trigonal In3Ga3N4Sb2 (P3m1, No. 156) by GGA-PBEsol → calculated band gap 0.00 eV
trigonal K2PbSnSb2 (P3m1, No. 156) by HSE12s → calculated band gap 0.48 eV
B11 AgTi (P4/nmm, No. 129) by r²SCAN → calculated band gap 0.00 eV
rhombohedral ZrTi4VN6 (R3, No. 146) by HISS → calculated band gap 0.00 eV